Simulation summary

Within the study of adsorption in HSE06+D4 (starting from r2SCAN's structures), the (511̄) surface plane of Pd₈Ge₂Sb (C2/m) is found to have an adsorption energy of H by HSE06+D4 of -0.66 eV, an adsorption energy of S by HSE06+D4 of -1.64 eV and an adsorption energy of H less that of S by HSE06+D4 of 0.98 eV.